1. Y4Cu4O4SSe3 in P4mm: r2SCAN directionally averaged hole effective mass (harmonic mean) 0.716 m0